Simulation summary

r²SCAN+rVV10 run on Ir_1 on Zn(0001) (remark: the adatom is metastable, as it's lower once it enters or rearranges the surface; the adatom is partly embedded, or the surface buckles under it) finished: closest Zn separation at the energetically most favourable adsorption site = 2.26 Å, Δz from the clean surface's topmost atom, at the most stable binding site = 1.26 Å, Bader charge at the most stable site = -0.92 e, Hirshfeld spin moment (absolute value) of the adsorbed atom at its global-minimum adsorption site = 0.00 μ_B